First-principles data

| Crystal | Functional | Thermal trap depth (1st electron) [eV] | Optical trap energy of the first electron [eV] | Correlation energy (U) [eV] |
|---|---|---|---|---|
| four-coordinate vacancy with Ta and Al neighbors in HfO2 (Δμ(O) = −1.8 eV) | DFT-HSE06 | 1.86 | 3.24 | 0.187 |